At the DFT-LDA level, BiSb (F-43m) shows a formation energy from the elements of 0.34 eV/atom.
According to PET-MAD-S 1.6 (machine-learned potential), Zn₂BNbAs₄ (I4̄, #82) has a formation energy from the elements of -0.04 eV/atom.
According to DFT (PBE), Mn₂Ag₄GaSi (R3̄m, #166) has a formation energy from the elements of 0.18 eV/atom.
According to DFT (PBE), a two-dimensional (2D) nanosheet of SnZn₃S₂Se₂ has a formation energy from the elements of -0.42 eV/atom.